Within BEEF-vdW on rescaled rev-vdW-DF2 geometries, subsurface Cl_i in Pt(111) (2.1 Cl atoms/nm², most stable site 2.15 to 4.3 Å deep) (remark: the same calculation in rev-vdW-DF2 missed its lab check on pure metals; a host atom moved far off its site) is found to have an absorption energy (Cl taken from gaseous HCl minus ½ H2, negative if exothermic) of 4.28 eV and an energy relative to Cl on the surface of 4.63 eV.
Within rev-vdW-DF2//r2SCAN+rVV10, the reaction Ti* + 4 F* + Hhfac(g) → Ti vacancy + TiF3(hfac)(g) + HF(g) at a top Ti atom (originally bonded to 4 O and 2 F) on fluorinated anatase TiO<sub>2</sub>(101) at 10.3 F/nm² (1.16 nm² cell) (remark: r2SCAN+rVV10 missed its lab check on which materials etch) is found to have an overall reaction energy per atom removed of 3.12 eV.